Simulation summary

According to HSE06 with spin–orbit coupling, copper magnesium tin selenide [P-42m] has an average electron effective mass of 0.21 mₑ.
At the r2SCAN+rVV10 level, KNaPb2As2 [P3m1] shows an average electron effective mass of 0.27 mₑ.